Simulation summary

[r2SCAN+SOC] LaMgPd2Zn (space group I-4m2): atomic volume = 20.2 Å^3/atom
[PBEsol] Sr2ZnCuO4 (space group Amm2): formation energy = -1.88 eV/atom
[MACE-MPA-0 (machine-learned potential)] Pt2Si (space group I4/mmm), +1.8% shear strain between [110] and [001]: lowest zone-center optical phonon frequency (negative if imaginary) = 149.9 cm⁻¹
[MACE-MPA-0 (machine-learned potential)] Mn4HgSTe4 (space group R3m) (remark: not the ground state): elastic constant C44 = 10.36 GPa, polycrystalline Poisson's ratio ν (Hill average) = 0.348, aggregate compressional wave velocity VP = 3.290 km s⁻¹, polycrystalline transverse sound velocity = 1.587 km s⁻¹, θD from the mean sound velocity = 167.8 K
[PET-OMat-S (machine-learned potential)] Ac4Se3SBr4 (space group I-42m): formation energy = -2.14 eV/atom
[OFR2] 1T-PdSe2 (space group P-3m1), +1% uniaxial strain along [0001]: N(E) within ~0.2 eV of EF = 0.403 states/eV per atom, average band velocity magnitude at EF = 5.207 10⁵ m/s, energy difference ΔE with respect to the unstrained lattice = 0.172 meV/atom, uniaxial stress σ (positive in tension) = 0.459 GPa
[PBEsol] Au2Ni3AgIn2 (space group C222): atomic volume = 15.1 Å^3/atom
[PBEsol] AuTi2As3 (space group P-4m2): formation energy = -0.56 eV/atom
[r²SCAN] Cu2CdSiSeTe3 (space group Cm), -3% uniaxial strain along [100]: lowest zone-center optical phonon frequency (negative if imaginary) = 44.44 cm⁻¹
[MS1] Zr3Ga (space group P6_3/mmc): N(E) within ~0.2 eV of EF = 0.880 states/eV per atom
[vdW-DF-C09] IrOCl (space group P3m1) (remark: doubtful: it relaxed to a cell whose proportions differ from the given one's by over 8%): atomic volume = 13.8 Å^3/atom
[rVV10] SnGe3S4 (space group Pm) (remark: without LO-TO splitting): highest-frequency Γ mode without LO–TO splitting = 301 cm⁻¹
[PET-OMAD-S (machine-learned potential)] Nb2MoRu (space group Fm-3m): formation energy = -0.23 eV/atom
[r2SCAN+D3(BJ)-ATM] CuBO2 (space group I-42d): atomic volume = 8.0 Å^3/atom
[PBEsol] magnesium molybdate (space group I4_1/amd): formation energy = -2.26 eV/atom; vs experiment: MgMoO4 (C2/m): formation enthalpy = -341.2 kcal/mol (298 K, EMF)
[DD-PBE0] CaInICl2 (space group Cmc21): computed E_gap = 4.42 eV
[HSE06] ordered InAs0.4Sb0.6 (space group Imm2), -1.5% biaxial strain in the (001) plane: energy difference ΔE with respect to the unstrained lattice = 3.306 meV/atom, average of the two in-plane principal stresses (tension taken as positive) = -1.115 GPa
[PBEsol] HfZrZnGa (space group I-4m2): N(E) within ~0.2 eV of EF = 0.696 states/eV per atom, average band velocity magnitude at EF = 3.996 10⁵ m/s, G_VRH = 50.58 GPa, Young's modulus (Voigt–Reuss–Hill average) = 133.0 GPa, elastic constant C11 = 176.3 GPa, elastic constant C12 = 80.70 GPa
[AM05] TaRhPtCu (space group F-43m): N(E) within ~0.2 eV of EF = 0.742 states/eV per atom, average band velocity magnitude at EF = 3.629 10⁵ m/s
[LDA] PbCdSn2Se4 (space group Pmmm), +2.25% shear strain between [100] and [010]: energy difference ΔE with respect to the unstrained lattice = 0.603 meV/atom, shear stress τ = 0.360 GPa
[PBEsol] CsBi2F7 (space group Cmmm), +1.5% uniaxial strain along [001]: energy difference ΔE with respect to the unstrained lattice = 1.775 meV/atom, uniaxial stress σ (positive in tension) = 1.940 GPa
[LDA] FeIr2Al3 (space group P4/mmm): formation energy = -0.83 eV/atom
[HSE06] D022 TaPt3 (space group I4/mmm): lowest zone-center optical phonon frequency (negative if imaginary) = 111.3 cm⁻¹
[PBEsol] WC-type molybdenum monocarbide, +2% biaxial strain in the (0001) plane: N(E) within ~0.2 eV of EF = 0.223 states/eV per atom, average band velocity magnitude at EF = 5.619 10⁵ m/s, energy difference ΔE with respect to the unstrained lattice = 19.29 meV/atom, average of the two in-plane principal stresses (tension taken as positive) = 14.76 GPa
[MS-B86bl] RbK4CuO2S (space group P4/mmm): atomic volume = 29.2 Å^3/atom
[PET-MAD-S 1.6 (machine-learned potential)] rhombohedral BaBiO3 (space group R-3), +0.75% biaxial strain in the (11-20) plane: average of the two in-plane principal stresses (tension taken as positive) = 0.650 GPa
[PBEsol] Zr3Ir2NiZnAl2 (space group Amm2), on the lattice of Ti3Ir2NiZnAl2: electron-phonon resistivity at 300 K = 65.8 μΩ-cm
[HSE06+D3(BJ)] GaAlTe3 (space group Cmc2_1): computed E_gap = 1.14 eV
[PBEsol] ScTi2PdN (space group I4/mcm): N(E) within ~0.2 eV of EF = 0.571 states/eV per atom, G_VRH = 83.60 GPa, Young's modulus (Voigt–Reuss–Hill average) = 216.2 GPa, elastic constant C11 = 300.8 GPa, elastic constant C12 = 105.6 GPa, elastic constant C13 = 122.8 GPa
[r²SCAN] MgLaCu2 (space group Fm-3m): N(E) within ~0.2 eV of EF = 0.816 states/eV per atom, average band velocity magnitude at EF = 4.184 10⁵ m/s
[r²SCAN] Ta2AlC MAX phase, -2% biaxial strain in the (11-20) plane: lowest zone-center optical phonon frequency (negative if imaginary) = 69.75 cm⁻¹
[SevenNet-l3i5+D3(BJ) (machine-learned potential)] GeSSe (space group Cmmm) (remark: doubtful: it relaxed to a cell whose proportions differ from the given one's by over 8%): atomic volume = 25.3 Å^3/atom